Task: estimate the LAK on r2SCAN geometries result for an O atom (bonded to 3 In; 3.17 Å from the defect) at an O vacancy holding one H (charge +1; as H on metal; the missing O was bonded to 2 In and 1 Ga; nearest metals Ga at 1.8 Å, In at 2.2 Å, In at 3.0 Å, Ga at 3.7 Å and Ga at 3.7 Å) in glassy InGaZnO4 (remark: such values missed their lab check; a learned potential made the glass; the sign means little, as η is near 1).
Answer: nuclear quadrupole coupling constant C_Q of ¹⁷O -3.82 MHz